Calculations on a sheet of monoclinic AuTlBr$_4$ (C2/m) (3L) with r²SCAN+rVV10 yield an electron affinity χ of 5.9 eV.
With HSE06 hybrid DFT, we obtain for hexagonal CoCu$_3$ (P-6m2) a total magnetic moment per atom of 0.5 μB/atom.
Calculations on monoclinic In$_6$GaAs$_3$Sb$_4$ (Cm) with DFT (PBEsol) yield an atomic volume of 31 Å^3/atom.
Calculations on the monoclinic La$_3$IrPt(100) surface (C2/m) (14.2 Å thin film) with r2SCAN meta-GGA yield a mean nearest-neighbour distance of 2.844 angstrom, a vertical distance between the film's topmost and bottommost nuclei of 13.28 angstrom and a min. internuclear distance of 2.792 angstrom.
With r2SCAN meta-GGA, we obtain for the $\mathrm{C_{Si}}$ defect in orthorhombic NiSi (Pmmn) (1 in every 16 substituted) (remark: doubtful: a label or description may not fit the structure that was computed) a unit-cell edge length a of 3.236 angstrom and a cell parameter along the b axis of 2.924 angstrom.
Calculations on rhombohedral FeCo$_2$Ni$_4$ (R3m) with DFT (PBEsol) yield a softest optical mode frequency at q = 0 (negative if unstable) of 71.05 1/cm.
With DFT (PBEsol), we obtain for orthorhombic BaInP (Pnma) an electronic density of states near the Fermi level (within about 0.4 eV) of 0.209 states/eV per atom.
With DFT-LDA, we obtain for tetragonal Pd$_5$Ni$_2$ (I4/mmm) a calculated band gap of 0.0 eV.